Computed values

The Si(Hf)–Si(Hf) pair in monoclinic HfO₂ (P2₁/c, No. 14) (spin-polarized, total moment 1 μB at charge state +1 and 0 μB at charge state 0) was studied in HISS (remark: the host also self-traps holes; from an extrapolated curve; such barriers missed their lab check, and real ones can be far lower), where its classical capture barrier from the configuration-coordinate curves (hole capture at charge 0) equals 0.00 eV and its Marcus capture barrier (hole capture at charge 0) equals 0.02 eV. The Zn(In)–Hᵢ pair in c-In₂O₃ (In site surrounded by 6 O atoms averaging 2.19 Å away, m_tot(q = +1) = 1 μB, m_tot(q = 0) = 0 μB, q = +1 not in its ground-state configuration) was studied in DFT (r2SCAN) (remark: the host also self-traps holes; from an extrapolated curve; such barriers missed their lab check, and real ones can be far lower), where its classical capture barrier from the configuration-coordinate curves (hole capture at charge 0) equals 0.07 eV and its Marcus capture barrier (hole capture at charge 0) equals 0.07 eV. Within DD-r2SCAN, Cr on Ti's site in anatase TiO2 (I41/amd) (net spin 2 μB at charge 0 and 3 μB at charge -1) (remark: the carrier changes its orbital on the way; such barriers missed their lab check, and real ones can be far lower) is found to have a classical capture barrier from the configuration-coordinate curves (electron capture at charge 0) of 0.19 eV and a Marcus capture barrier (electron capture at charge 0) of 0.24 eV. Within hybrid DFT (HSE06), Mo on Al's site in wurtzite AlN (P63mc) (net spin 1 μB at charge +2 and 2 μB at charge +1) (remark: from an extrapolated curve; such barriers missed their lab check, and real ones can be far lower) is found to have a classical capture barrier from the configuration-coordinate curves (hole capture at charge +1) of 0.26 eV. Within hybrid DFT (HSE06), the Ga(Si)–Ga(Si) pair in diamond cubic Si (spin-polarized, total moment 1 μB at charge state -1 and 0 μB at charge state -2) (remark: the pair isn't bound at some charges; such barriers missed their lab check, and real ones can be far lower) is found to have a classical capture barrier from the configuration-coordinate curves (electron capture at charge -1) of 0.00 eV, a Marcus capture barrier (electron capture at charge -1) of 0.00 eV and a Marcus capture barrier (hole capture at charge -2) of 0.54 eV.